Calculated properties

Q: What does optB88-vdW+U+SOC give for MnTe in Cmc21 (+1.2% biaxial strain in the (100) plane)?
A: The net magnetization is 0.00 Bohr magnetons per atom.

Q: What does PBEsol+SOC give for CuSO4 in I-4 (on the lattice of AgSO4)?
A: The net magnetization is 0.17 Bohr magnetons per atom.

Task: estimate the LDA result for VTe2 in R3m (on the lattice of TaTe2).
Answer: net magnetization 0.27 Bohr magnetons per atom

Task: estimate the EV93 result for Mn3Ge in I4/mmm (-1% biaxial strain in the (100) plane) (remark: not the ground state).
Answer: net magnetization 1.23 Bohr magnetons per atom
In the lab, unstrained Mn3Ge (D0_22, I4/mmm) shows a saturation moment per atom of 0.23 μB (298 K, composition Mn3.4Ge).

Task: estimate the TM result for C15 Ni2Y (on the lattice of CmNi2).
Answer: net magnetization 0.00 Bohr magnetons per atom

Task: estimate the r2SCAN+SOC result for TiVCo2Sb2 in P-4m2.
Answer: net magnetization 0.17 Bohr magnetons per atom

Q: What does HISS give for L10 MnNi in P4/mmm?
A: The net magnetization is 2.50 Bohr magnetons per atom.

Task: estimate the HSE06 result for ErNbAl4 in F-43m.
Answer: net magnetization 0.50 Bohr magnetons per atom

Q: What does r2SCAN+SOC give for Sc3FeN in Pm-3m (remark: doubtful)?
A: The net magnetization is 0.15 Bohr magnetons per atom.

Q: What does HSE06 give for Nb2Co3O8 in P-1?
A: The net magnetization is 0.69 Bohr magnetons per atom.

Task: estimate the vdW-DF-cx result for 1T-MnSe2 (+2.25% biaxial strain in the (0001) plane).
Answer: net magnetization 1.01 Bohr magnetons per atom
In experiments on MnSe2 (P-3m1), the saturation moment per atom is 1.3 μB (monolayer, film, approximate, MBE-grown on GaSe-seeded GaAs).

Q: What does optPBE-vdW give for MgMnNi4Au2N2 in I4/mmm (remark: not the ground state)?
A: The net magnetization is 0.35 Bohr magnetons per atom.

Task: estimate the r2SCAN+SOC result for Co3Hf in Pm-3m.
Answer: net magnetization 0.70 Bohr magnetons per atom
In experiments on Co3Hf (C15, Fd-3m), the saturation moment per atom is 0.09 μB.

Q: What does PBEsol give for CsVSSe2 in P-1?
A: The net magnetization is 0.10 Bohr magnetons per atom.

Task: estimate the PBEsol result for CoAu2Ba2O2Se2 in I4/mmm.
Answer: net magnetization 0.26 Bohr magnetons per atom

Task: estimate the PBEsol result for Ir3Mn in P4/mmm (+2.25% biaxial strain in the (110) plane) (remark: not the ground state).
Answer: net magnetization 0.00 Bohr magnetons per atom

Q: What does LDA+U give for AgCuF6 in P312 (+1.2% shear strain between [11-20] and [1-100])?
A: The net magnetization is 0.00 Bohr magnetons per atom.

Q: What does vdW-DF give for FeCa2N2 in C2/m (remark: not the ground state)?
A: The net magnetization is 0.40 Bohr magnetons per atom.

Task: estimate the AM05 result for Co4N in Pm-3m (+3% biaxial strain in the (111) plane).
Answer: net magnetization 1.25 Bohr magnetons per atom

Q: What does MGGAC give for Ba2SrMn2O8 in R-3m?
A: The net magnetization is 0.31 Bohr magnetons per atom.

Q: What does HSEsol give for WTi2S5Te in P3m1 (on the lattice of WMo2S5Te)?
A: The net magnetization is 0.10 Bohr magnetons per atom.

Task: estimate the PBEsol+SOC result for PtGdCdGe2 in F222.
Answer: net magnetization 1.38 Bohr magnetons per atom

Q: What does LDA give for Fe5Hf in F-43m?
A: The net magnetization is 1.45 Bohr magnetons per atom.

Task: estimate the PBEsol+SOC result for Cr2GaC in C2/m.
Answer: net magnetization 0.48 Bohr magnetons per atom